Simulation summary

GW (G0W0 from PBE) run on trigonal ordered In₀.₅Sc₀.₅N (P3m1) finished: calculated smallest direct gap = 2.121 eV